Simulation summary

| Crystal | Symmetry | System | Theory | Result |
|---|---|---|---|---|
| tetragonal TbRu2B2 | I4/mmm | -1.5% uniaxial strain along [110] | PBEsol+SOC | mean density of states in a window of roughly ±0.2 eV centred on EF 1.697 states/eV per atom; highest spin magnetic moment among all atomic sites 5.761 μ_B; largest orbital moment magnitude on any atom 1.479 μ_B |
| LaAg3Zn | Cm | - | LDA | mean density of states in a window of roughly ±0.2 eV centred on EF 0.497 states/eV per atom |
| SrSi2 | P63mc | - | optB88-vdW | mean density of states in a window of roughly ±0.2 eV centred on EF 0.127 states/eV per atom |
| hexagonal LaPtSb | P6_3mc | - | GGA-PBEsol | mean density of states in a window of roughly ±0.2 eV centred on EF 0.295 states/eV per atom; isotropic shear modulus μ (Hill approximation) 37.75 GPa; modulus of elasticity (Hill average) 100.0 GPa; second-order elastic constant C11 181.6 GPa; second-order elastic constant C12 116.4 GPa; second-order elastic constant C13 62.62 GPa |
| AgSiAs | R3m | on the lattice of AgSiP | vdW-DF3-opt2 | mean density of states in a window of roughly ±0.2 eV centred on EF 0.035 states/eV per atom |
| rhombohedral Ga2Se2Te | R-3m | +1% biaxial strain in the (0001) plane, other dimensions held | MGGAC | mean density of states in a window of roughly ±0.2 eV centred on EF 0.227 states/eV per atom |
| PdNiSi2 | Pmc21 | - | HSE | mean density of states in a window of roughly ±0.2 eV centred on EF 0.224 states/eV per atom |
| cubic Sr2Au | Fm-3m | on the lattice of Sr2Ir | LDA | mean density of states in a window of roughly ±0.2 eV centred on EF 0.842 states/eV per atom; Fermi velocity averaged over the Fermi surface 4.751 10⁵ m/s |
| GdNi2B2C | I4/mmm | - | r²SCAN | mean density of states in a window of roughly ±0.2 eV centred on EF 0.421 states/eV per atom; spin polarisation of the electronic states near the Fermi level 2.93 %; highest spin magnetic moment among all atomic sites 6.932 μ_B |
| tetragonal NbAuAl | I4mm | - | rSCAN | mean density of states in a window of roughly ±0.2 eV centred on EF 0.552 states/eV per atom; Fermi velocity averaged over the Fermi surface 3.943 10⁵ m/s |
| rhombohedral MgSc2C | R-3m | - | HSE12s | mean density of states in a window of roughly ±0.2 eV centred on EF 0.533 states/eV per atom; Fermi velocity averaged over the Fermi surface 2.947 10⁵ m/s |
| tetragonal Tl3H2F | I4/mmm | on the lattice of K3H2F | HSE | mean density of states in a window of roughly ±0.2 eV centred on EF 0.097 states/eV per atom |
| trigonal Ga2AlNAs2 | P3m1 | - | GGA-PBEsol | mean density of states in a window of roughly ±0.2 eV centred on EF 0.098 states/eV per atom; isotropic shear modulus μ (Hill approximation) 36.34 GPa; modulus of elasticity (Hill average) 95.09 GPa; second-order elastic constant C11 124.0 GPa; second-order elastic constant C12 62.15 GPa; second-order elastic constant C13 48.49 GPa |
| tetragonal IrNi | P4/mmm | - | r²SCAN | mean density of states in a window of roughly ±0.2 eV centred on EF 1.081 states/eV per atom; Fermi velocity averaged over the Fermi surface 4.016 10⁵ m/s; directionally averaged bare plasma frequency 7.378 eV; ħω_p,ab 7.547 eV; c-axis Drude plasma frequency 7.026 eV; product of resistivity and electron mean free path, averaged over directions 4.971 10⁻¹⁶ Ω m² |
| monoclinic Ta2Li | P2_1/m | at 5 GPa | r²SCAN | mean density of states in a window of roughly ±0.2 eV centred on EF 0.912 states/eV per atom |
| tetragonal LaFe2Ga2 | I4/mmm | - | r²SCAN | mean density of states in a window of roughly ±0.2 eV centred on EF 0.782 states/eV per atom; spin polarisation of the electronic states near the Fermi level -20.79 %; highest spin magnetic moment among all atomic sites 2.899 μ_B |
| orthorhombic In3AlNSb3 | Amm2 | +3% shear strain between [010] and [001] | r2SCAN+D3(BJ) | mean density of states in a window of roughly ±0.2 eV centred on EF 0.202 states/eV per atom; strain energy 1.905 meV atom⁻¹; stress in shear 0.761 GPa |
| tetragonal Pd5InAs | P4/mmm | - | GGA-PBEsol | mean density of states in a window of roughly ±0.2 eV centred on EF 0.163 states/eV per atom |
| Sc3GeSe2 | Immm | +3% uniaxial strain along [100] | r²SCAN | mean density of states in a window of roughly ±0.2 eV centred on EF 0.341 states/eV per atom; strain energy 7.050 meV atom⁻¹; uniaxial stress (tension positive) 3.579 GPa |
| Mg2ScIn | P4/mmm | - | r²SCAN | mean density of states in a window of roughly ±0.2 eV centred on EF 0.531 states/eV per atom; Fermi velocity averaged over the Fermi surface 5.916 10⁵ m/s |
| tetragonal SrPd2P4 | I4/mmm | - | r²SCAN | mean density of states in a window of roughly ±0.2 eV centred on EF 0.153 states/eV per atom |
| monoclinic Ti4AsSbBi2 | P2/m | - | r²SCAN | mean density of states in a window of roughly ±0.2 eV centred on EF 0.673 states/eV per atom |
| orthorhombic YNi3Ga2 | Cmmm | - | r2SCAN-L | mean density of states in a window of roughly ±0.2 eV centred on EF 0.754 states/eV per atom |
| tetragonal CaPt2Sn | P4/mmm | - | GGA-PBEsol | mean density of states in a window of roughly ±0.2 eV centred on EF 0.456 states/eV per atom; Fermi velocity averaged over the Fermi surface 6.814 10⁵ m/s; directionally averaged bare plasma frequency 6.372 eV; ħω_p,ab 5.732 eV; c-axis Drude plasma frequency 7.491 eV; product of resistivity and electron mean free path, averaged over directions 10.46 10⁻¹⁶ Ω m² |